crystal & symmetry & method & result \\
\hline
Ni$_{2}$IrGa & F-43m & r²SCAN + SOC & m$_{orb}$(Ir) for M ∥ a 0.061 μ_B \\
AgAuAl$_{2}$O$_{4}$ & P-6m2 & DFT-r2SCAN & shear elastic modulus 68.3 GPa; modulus of elasticity 182 GPa; ν 0.34; density 7.93 g/cm3; bulk modulus −V(∂P/∂V) 181 GPa; universal anisotropy index A^U 5.0 \\
Ca$_{3}$Co$_{2}$Ga$_{9}$ & Immm & DFT-r2SCAN & electronic density of states at the Fermi level N(E$_{F}$) 0.34 per eV per atom \\
ordered CaSe$_{0.5}$S$_{0.5}$ & P4/nmm & DFT-r2SCAN & formation energy per atom -2.38 eV atom⁻¹ \\
Ag$_{2}$ZnNiF$_{6}$ & P-1 & r²SCAN+U & distance between the nearest nickel and fluorine atoms 2.01 angstrom; distance between the nearest zinc and fluorine atoms 2.02 angstrom; distance between the nearest silver and fluorine atoms 2.35 angstrom \\
Na6Fe2(CO3)4(SO4) & Fddd & r²SCAN+U & compression modulus 62 GPa \\
SrLaCuSe$_{3}$ & Cmcm & r²SCAN+rVV10 & volume 26.1 A^3/atom \\
AgMgNiCl$_{6}$ & C2/c & r²SCAN+U & distance between the nearest nickel and chlorine atoms 2.36 angstrom; distance between the nearest magnesium and chlorine atoms 2.42 angstrom; distance between the nearest silver and chlorine atoms 2.53 angstrom \\
SrCoSn$_{2}$ & Cmcm & DFT-r2SCAN & Co-site μ$_{spin}$ magnitude (incl. SOC) 1.02 μ_B \\
Co$_{6}$NiRh & P-6m2 & DFT-r2SCAN & mean imaginary dielectric constant ε₂ due to interband transitions at wavelengths of 800 to 2500 nm 39 \\
RuRh3Zn2 & P4/mmm & DFT-r2SCAN & mean Ru Bader volume 13.6 Å³; mean Rh Bader volume 15.2 Å³; mean Zn Bader volume 10.6 Å³ \\
Bi6MnSe10 & R-3m & r²SCAN+rVV10 & conduction-band effective mass 0.22 m0 \\
Sr$_{2}$CuO$_{2}$I$_{2}$ & I4/mmm & r²SCAN+U+rVV10 & volume 22.9 A^3/atom \\
Sr$_{2}$MnCu$_{3}$Ge$_{4}$ & P-4m2 & DFT-r2SCAN & magnitude of the Mn quadrupole coupling constant 6.43 MHz; highest pure quadrupole resonance frequency of manganese 1.93 MHz \\
Ni2V8O15 & C2/c & r²SCAN+U & calculated insulating-spin bandgap 3.35 eV \\
Ag$_{2}$Cu$_{2}$F$_{7}$ & C2/m & DFT-r2SCAN & net magnetization 0.00 μ_B/atom \\